Simulation summary

Compound & Case & Method & Adhesion energy per unit area on α-Al2O3(0001) calculated with r2SCAN+rVV10 [J m⁻²] & Wetting ratio W$_a$/W$_c$ on α-Al₂O₃(0001) from r2SCAN with rVV10 dispersion & Excess energy of the interface with α-alumina(0001) at the r²SCAN+rVV10 level [J m⁻²] \\
\hline
CrB-type AlHf & partner: sapphire(0001), face: (0 0 1) & r²SCAN+rVV10 & 1.60 & 0.38 & 2.64 \\